Cu4Be (001) (space group C2/m, #12) (slab: large) was studied in the study of adsorption in BEEF-vdW (on RPBE's structures), where its Bayesian error estimate σ for the adsorption energy of chlorine (BEEF-vdW) equals 0.14 eV, its BEEF-vdW uncertainty in the adsorption energy of OH equals 0.19 eV and its BEEF-vdW error estimate for the adsorption energy of Cl relative to that of OH equals 0.12 eV. Zn2Al (100) (space group I4/mmm, #139) (slab: large) was studied in the study of adsorption in BEEF-vdW (on RPBE's structures), where its Bayesian error estimate σ for the adsorption energy of chlorine (BEEF-vdW) equals 0.18 eV, its BEEF-vdW uncertainty in the adsorption energy of OH equals 0.25 eV and its BEEF-vdW error estimate for the adsorption energy of Cl relative to that of OH equals 0.15 eV. Ti2AlB6 (11-21) (space group P6/mmm, #191) (slab: large) was studied in the study of adsorption in BEEF-vdW (on RPBE's structures), where its Bayesian error estimate σ for the adsorption energy of chlorine (BEEF-vdW) equals 0.12 eV, its BEEF-vdW uncertainty in the adsorption energy of OH equals 0.18 eV and its BEEF-vdW error estimate for the adsorption energy of Cl relative to that of OH equals 0.10 eV. Within the study of adsorption in BEEF-vdW (on RPBE's structures), TiSnTe (001) (space group P4/nmm, #129) (slab: large) is found to have a Bayesian error estimate σ for the adsorption energy of chlorine (BEEF-vdW) of 0.17 eV. Within the study of adsorption in BEEF-vdW (on RPBE's structures), half-Heusler MgPtSb (111) (slab: large) is found to have a Bayesian error estimate σ for the adsorption energy of chlorine (BEEF-vdW) of 0.19 eV. Within the study of adsorption in BEEF-vdW (on RPBE's structures), Sc2Ga2Al5 (001) (space group P4/mmm, #123) is found to have a Bayesian error estimate σ for the adsorption energy of chlorine (BEEF-vdW) of 0.17 eV. The (111) surface of OsAl6 (space group Cmcm) (slab: large) was studied in the study of adsorption in BEEF-vdW (on RPBE's structures), where its Bayesian error estimate σ for the adsorption energy of chlorine (BEEF-vdW) equals 0.20 eV, its BEEF-vdW uncertainty in the adsorption energy of OH equals 0.29 eV and its BEEF-vdW error estimate for the adsorption energy of Cl relative to that of OH equals 0.13 eV. CoBe2Al4 (111) (space group Cmcm, #63) (slab: large) was studied in the study of adsorption in BEEF-vdW (on RPBE's structures), where its Bayesian error estimate σ for the adsorption energy of chlorine (BEEF-vdW) equals 0.18 eV, its BEEF-vdW uncertainty in the adsorption energy of OH equals 0.30 eV and its BEEF-vdW error estimate for the adsorption energy of Cl relative to that of OH equals 0.15 eV.